formula; space group; system; expt.; theory; remark; result
K₂Pd₂CoS₄; Fmmm; -; -; r2SCAN meta-GGA; -; "unit-cell parameter a 6.257 Å; lattice parameter b 9.994 Å; unit-cell edge length c 13.18 Å; ρ 3.855 g cm⁻³; average nearest-neighbor distance ⟨d_NN⟩ 2.507 Å; smallest interatomic separation 2.214 Å"
FeCo₄Ni₇; P1̄; (001) slab, film thickness 12.0 Å; -; MEAM (force field); -; E_surf 1.7 J m⁻²
Ag₄Cu; C2/c; (001) slab, film thickness 9.2 Å; -; HISS; -; work function 4.4 eV
Sn₃Ge₇Si₂; Cm; Al_Ge (site 3 of 7), on 1 of 21 sublattice sites; -; r2SCAN meta-GGA; -; DOS near E_F (about ±0.4 eV) 0.117 states/eV per atom
Ag₃Te; Pm3̄m; (311) slab, film thickness 7.7 Å; -; MS-PBEl; -; ionization potential 5.1 eV
Cd2ZnS2Te; Cm; (010) surface, 6.2 Å film; -; DFT-LDA; -; ionization potential 5.8 eV
InGa₃S₄; R3m; Sn_Ga (site 1 of 3), on 1 of 12 sublattice sites; -; HSE06+D3(BJ); doubtful: it includes the strain energy of another functional's geometry; substitution energy 2.2 eV
V₂TiO₅; Cmcm; -; V2TiO5 (berdesinskiite, C2/c): density = 4.536 g/cm³ (from X-ray cell); HSE06 hybrid DFT; -; "unit-cell parameter a 3.723 Å; lattice parameter b 9.911 Å; unit-cell edge length c 9.830 Å; ρ 4.207 g cm⁻³; average nearest-neighbor distance ⟨d_NN⟩ 1.918 Å; smallest interatomic separation 1.857 Å"
Ru₅Ni; R32; (101̄0) slab, film thickness 4.0 Å; -; r2SCAN meta-GGA; -; work function 4.4 eV
Cu₂ZnSnSe₄; I4̄2m; vanadium on the Cu site, on 1 of 8 sublattice sites; -; r²SCAN+D3(BJ)-ATM; doubtful: it includes the strain energy of another functional's geometry; substitution energy 0.4 eV
La3Cu4Zn7; C2/m; neutral Zn vacancy (next to 3 Cu and 5 Zn), 28-atom cell; -; r2SCAN meta-GGA; -; "average displacement of first-nearest-neighbor atoms away from the defect site 0.054 Å; maximum change in position of a host atom 0.157 Å"
BaMnFeP₂; I4̄m2; (100) slab, film thickness 5.7 Å; -; r²SCAN+rVV10; -; work function 3.2 eV
LaScNi2Sn2; P-3m1; (10-10) surface, 3.8 Å film; -; DFT (PBEsol); -; DOS near E_F (about ±0.2 eV) 1.408 states/eV per atom
Cd₆SSe₂Te₃; Pmm2; As_Se, on 1 of 4 sublattice sites; -; r²SCAN+rVV10; doubtful: it includes the strain energy of another functional's geometry; substitution energy 2.0 eV
Ta₂RuCoSi₂; R3̄m; neutral Ruᵢ, cell size N_atoms = 24; -; r2SCAN meta-GGA; -; DOS near E_F (about ±0.4 eV) 0.417 states/eV per atom
Fe₅Co₃PdNi; P4mm; (110) slab, film thickness 3.8 Å; -; DFT (PBEsol); -; "DOS near E_F (about ±0.2 eV) 0.794 states/eV per atom; spin polarization near E_F -59.86 %; max. atomic spin moment m_s 2.946 μB"
Ti₃PdAl₂; Cmmm; In_Pd, on 1 of 6 sublattice sites; -; r2SCAN meta-GGA; -; DOS near E_F (about ±0.4 eV) 0.928 states/eV per atom
Pd₂AuBi; Fm3̄m; -; -; PET-OMat-S (machine-learned potential); -; cell volume per atom 19 A^3/atom
Ti₃TaAl₂N₂; P3m1; neutral Nᵢ, relative to the pure elements, supercell of 32 atoms; -; DFT (PBEsol); -; formation energy -1.1 eV
Cu₂MnSiS₄; I4̄2m; (100) slab, film thickness 7.9 Å; -; DFT (PBEsol); -; E_surf 1.0 J m⁻²
Nb₂WCrC₂; P4mm; (110) slab, film thickness 8.9 Å; -; HISS; -; DOS near E_F (about ±0.2 eV) 0.341 states/eV per atom
HfZrSi₂; Amm2; -; -; r2SCAN meta-GGA; -; DOS near E_F (about ±0.4 eV) 0.301 states/eV per atom
Pd₂AgSn; Fm3̄m; -; -; PET-MAD-S 1.6 (machine-learned potential); -; ΔH_f -0.4 eV atom⁻¹
Co2RuNiCu3; Fmm2; -; -; DFT (PBEsol); -; "DOS near E_F (about ±0.4 eV) 0.962 states/eV per atom; spin polarization near E_F -28.21 %; max. atomic spin moment m_s 1.624 μB"
UO₂F₂; R3̄m; isolated sheet, 1L; -; rVV10; -; directionally averaged hole effective mass (harmonic mean) 4.846 m₀
MnCo₂Al; Fm3̄m; -; -; DFT (PBEsol); -; "DOS near E_F (about ±0.4 eV) 0.712 states/eV per atom; spin polarization near E_F 68.13 %; max. atomic spin moment m_s 2.604 μB"
LaCu₂GeSi; I4mm; -; -; HISS; -; DOS near E_F (about ±0.4 eV) 0.214 states/eV per atom
TiNiSi₂; -; film with its surfaces parallel to the (100) planes, approximately 11 Å thick, indexed in the ordered unit cell, with Zr on the outermost Ti sites; -; r2SCAN meta-GGA; -; computed energy gap 0.0 eV
Ge₄SeTe₂S; Cm; -; -; HLE16; doubtful; "lowest photon energy hν with α ≥ 10 μm⁻¹ 0.925 eV; real refractive index (589 nm) 4.513"
Fe₂CoPtNi₂; P4mm; -; -; HSE06 hybrid DFT; -; "DOS near E_F (about ±0.2 eV) 0.403 states/eV per atom; spin polarization near E_F -45.68 %; max. atomic spin moment m_s 3.289 μB"
KLaNb₂O₆; I4̄2m; (100) slab, film thickness 8.5 Å; -; DFT (PBEsol); -; work function 3.0 eV
Ta4Cr9; R-3m; -; -; r2SCAN meta-GGA; -; "unit-cell parameter a 4.785 Å; unit-cell edge length c 26.60 Å"